DFT results

Crystal	System	Functional	Remark	Result
cerium-doped HfO₂, monoclinic P21/c polymorph, 6.25% cation-site doping	epitaxial constraint: polar phase (111), biaxial strain -1%, orientation of lowest energy for this phase, 1 SQS, Hf₃₀Ce₂O₆₄	r2SCAN+rVV10	the monoclinic phase is strongly distorted	effective coordination number around Ce 6.4; average bond distance of Ce to its bonded neighbors 2.249 Å; effective coordination number around Hf 6.3; average bond distance of Hf to its bonded neighbors 2.113 Å; effective coordination number around O 3.2; average bond distance of O to its bonded neighbors 2.123 Å
monoclinic (P21/c) ZrO2 with Ce on 6.25% of the cation sites, with the dopants filling adjacent cation planes in turn, normal to the polar phase's b axis	stress-free, Zr30Ce2O64 cell	r2SCAN+rVV10	-	effective coordination number around Ce 6.7; average bond distance of Ce to its bonded neighbors 2.258 Å; effective coordination number around Zr 6.7; average bond distance of Zr to its bonded neighbors 2.145 Å; effective coordination number around O 3.4; average bond distance of O to its bonded neighbors 2.151 Å
HfO₂ in the tetragonal P42/nmc phase with 12.5% cerium substitution on the cation sublattice	epitaxial constraint: polar phase (111), biaxial strain 0%, orientation of lowest energy for this phase, 1 SQS, Hf₂₈Ce₄O₆₄	r2SCAN+rVV10	the tetragonal cell is distorted, and is tetragonal only on average	effective coordination number around Ce 7.6; average bond distance of Ce to its bonded neighbors 2.311 Å; effective coordination number around Hf 6.7; average bond distance of Hf to its bonded neighbors 2.134 Å; effective coordination number around O 3.4; average bond distance of O to its bonded neighbors 2.152 Å
antipolar Pbca phase of Hf₀.₅Zr₀.₅O₂ with 6.25% Ce substitution on the cation sublattice	epitaxial constraint: polar phase (001), biaxial strain +1%, orientation of lowest energy for this phase, 1 SQS, Hf₁₅Zr₁₅Ce₂O₆₄	r2SCAN+rVV10	-	effective coordination number around Ce 6.8; average bond distance of Ce to its bonded neighbors 2.269 Å; effective coordination number around Hf 6.8; average bond distance of Hf to its bonded neighbors 2.145 Å; effective coordination number around Zr 6.8; average bond distance of Zr to its bonded neighbors 2.157 Å
monoclinic (P21/c) Hf₀.₅Zr₀.₅O₂ with Gd on 12.5% and Ce on 6.25% of cation sites and compensating vacancies on 3.12% of O sites	zero external stress, random alloy modelled by one Hf₁₃Zr₁₃Gd₄Ce₂O₆₂ SQS	r2SCAN+rVV10	-	effective coordination number around Ce 6.4; average bond distance of Ce to its bonded neighbors 2.276 Å; effective coordination number around O 3.3; average bond distance of O to its bonded neighbors 2.151 Å
Pca2₁ ZrO₂ with 12.5% Ce on the cation sites	(111) film, equibiaxial strain -2%, one SQS realization, cell contents Zr₂₈Ce₄O₆₄	r2SCAN+rVV10	-	effective coordination number around Ce 6.8; average bond distance of Ce to its bonded neighbors 2.263 Å; effective coordination number around Zr 6.7; average bond distance of Zr to its bonded neighbors 2.137 Å; effective coordination number around O 3.4; average bond distance of O to its bonded neighbors 2.147 Å